DFT results

1. Ga6Si5 (No. 167), cell parameters taken from Al6Si5: PET-MAD-S 1.6 (machine-learned potential) (remark: without LO-TO splitting) highest zone-center phonon 421 cm⁻¹
2. fluorite-type Sn2Pt, +1.2% (110) biaxial strain: HSE (remark: without LO-TO splitting) highest zone-center phonon 146 cm⁻¹
3. MgYAlGe2 (P3m1): PET-OMat-S (machine-learned potential) (remark: without LO-TO splitting) highest zone-center phonon 286 cm⁻¹
4. MgSnO3 (P21/m), +1.5% biaxial strain in the (001) plane: r2SCAN+D3(BJ) (remark: without LO-TO splitting) highest zone-center phonon 756 cm⁻¹
5. A15 Ti3Sb: r²SCAN (remark: without LO-TO splitting) highest zone-center phonon 316 cm⁻¹
6. In2Zn2CdO6 (No. 160), under 5 GPa: HSE (remark: without LO-TO splitting) highest zone-center phonon 707 cm⁻¹
7. NbTaN (No. 157): MACE-MPA-0 (machine-learned potential) (remark: without LO-TO splitting) highest zone-center phonon 577 cm⁻¹
8. CoMn2B2 (No. 65): r²SCAN (remark: without LO-TO splitting) highest zone-center phonon 837 cm⁻¹
9. TiSrP2O8 (No. 12): PET-OMat-S (machine-learned potential) (remark: without LO-TO splitting) highest zone-center phonon 1138 cm⁻¹
10. L12 Pt3Hf (No. 221), -1.5% (001) biaxial strain: SG4 (remark: without LO-TO splitting) highest zone-center phonon 182 cm⁻¹
11. Al2In4As3Sb3 (No. 156): PET-OMat-S (machine-learned potential) (remark: without LO-TO splitting) highest zone-center phonon 295 cm⁻¹
12. FeB (Cmcm): GGA-PBEsol (remark: without LO-TO splitting) highest zone-center phonon 745 cm⁻¹
13. Cd2Sn2AsBiSb2 (No. 5), cell parameters taken from Zn2Sn2AsBiSb2: r²SCAN (remark: without LO-TO splitting) highest zone-center phonon 234 cm⁻¹
14. SnCdAg2Te4 (No. 121): LDA (remark: without LO-TO splitting) highest zone-center phonon 188 cm⁻¹
15. Pt2Ge (No. 194), cell parameters taken from Ni2Ge: GGA-PBEsol (remark: without LO-TO splitting) highest zone-center phonon 364 cm⁻¹
16. PtPd6Au (Fm-3m): HSE (remark: without LO-TO splitting) highest zone-center phonon 222 cm⁻¹